First-principles data

adsorbed CHOH on Ru(10-15) (cyclopentadienyl precoverage 1.8 nm⁻²), 1.69 nm² surface supercell; optB88-vdW//rev-vdW-DF2 (remark: the same calculation in rev-vdW-DF2 missed its lab check on clean surfaces; the clean surface's cell may differ in width); change in adsorption energy from the clean surface (positive if weaker) -0.08 eV